Calculations on a free-standing (001) film of 6 cation layers cut from β (C2/m) Ga2O3 (indexed on a 12.2 × 3.0 × 5.8 Å cell, 2×1 cell, with 5 H2O taken up on each face per 37 Å² cell) with r²SCAN+rVV10 (remark: not checked against measurements) yield an energy relative to the bulk β (C2/m) phase and free H2O at 0 K of -215.0 meV per cation.